Computed values

| Formula | System | Method | Remark | Result |
|---|---|---|---|---|
| Ga on Ta's site in amorphous TaC | mean over sites | RPBE on r2SCAN geometries | not checked against measurements; a learned potential made the glass; some hops differ from the host atom's; some hops don't start from their lowest state; sites were chosen for an easy hop of the host's atom | energy gained on bringing a Ta vacancy from far away to a neighbouring site 0.65 eV |
| In_Ta in a-TaB2 | averaged over the different sites | PBEsol on r2SCAN geometries | not checked against measurements; a learned potential made the glass; sites were chosen for an easy hop of the host's atom | energy gained on bringing a Ta vacancy from far away to a neighbouring site 0.48 eV |
| Ru on Ta's site in amorphous Ta50N32O18 | mean over sites | DFT-r2SCAN | not checked against measurements; a learned potential made the glass; some hops differ from the host atom's; sites were chosen for an easy hop of the host's atom | energy gained on bringing a Ta vacancy from far away to a neighbouring site -0.55 eV |
| Au on Ta's site in amorphous Ta40W35Si25 | mean over sites | DFT-r2SCAN | not checked against measurements; a learned potential made the glass; only 1 site gave a value; sites were chosen for an easy hop of the host's atom | energy gained on bringing a Ta vacancy from far away to a neighbouring site 0.20 eV; Em (hop into adjacent Ta vacancy) 0.49 eV; excess activation energy of vacancy-mediated hopping over Ta's own (hop barrier difference less vacancy binding) -0.19 eV |
| Nb on Ta's site in amorphous TaC | mean over sites | DFT-r2SCAN | not checked against measurements; a learned potential made the glass; sites were chosen for an easy hop of the host's atom | energy gained on bringing a Ta vacancy from far away to a neighbouring site -0.01 eV; Em (hop into adjacent Ta vacancy) 1.31 eV; excess activation energy of vacancy-mediated hopping over Ta's own (hop barrier difference less vacancy binding) -0.10 eV |
| In_Ta in a-Ta4N | averaged over the different sites | DFT-r2SCAN | not checked against measurements; a learned potential made the glass; only 2 sites gave a value; sites were chosen for an easy hop of the host's atom | energy gained on bringing a Ta vacancy from far away to a neighbouring site 0.18 eV; Em (hop into adjacent Ta vacancy) 0.76 eV; excess activation energy of vacancy-mediated hopping over Ta's own (hop barrier difference less vacancy binding) -0.48 eV |
| Sb_Ta in a-Ta4N | averaged over the different sites | PBEsol on r2SCAN geometries | not checked against measurements; a learned potential made the glass; some hops differ from the host atom's; only 2 sites gave a value; sites were chosen for an easy hop of the host's atom | energy gained on bringing a Ta vacancy from far away to a neighbouring site 0.23 eV |
| Sb_Ta in a-Ta4N5 | averaged over the different sites | DFT-r2SCAN | not checked against measurements; a learned potential made the glass; some hops differ from the host atom's; some hops don't start from their lowest state; sites were chosen for an easy hop of the host's atom | energy gained on bringing a Ta vacancy from far away to a neighbouring site -0.03 eV |
| Hf_Ta in a-Ta50C25N25 | averaged over the different sites | DFT-r2SCAN | not checked against measurements; a learned potential made the glass; sites were chosen for an easy hop of the host's atom | energy gained on bringing a Ta vacancy from far away to a neighbouring site 0.22 eV; Em (hop into adjacent Ta vacancy) 0.73 eV; excess activation energy of vacancy-mediated hopping over Ta's own (hop barrier difference less vacancy binding) -0.83 eV |
| Be_Ta in a-Ta50C25N25 | averaged over the different sites | PBEsol on r2SCAN geometries | not checked against measurements; a learned potential made the glass; only 1 site gave a value; sites were chosen for an easy hop of the host's atom | energy gained on bringing a Ta vacancy from far away to a neighbouring site 0.08 eV; excess activation energy of vacancy-mediated hopping over Ta's own (hop barrier difference less vacancy binding) -1.43 eV |